DFT results

According to TASK, Si-on-Ga substitution close to the Al2O3/GaN(0001) heterointerface (6.1 Å into the GaN from interface 1, the Ga face, (0001), of GaN against Al2O3) (remark: one site in one model; shallow levels aren't counted) has a thermodynamically stable charge state for all Fermi levels in the GaN gap of 1 e.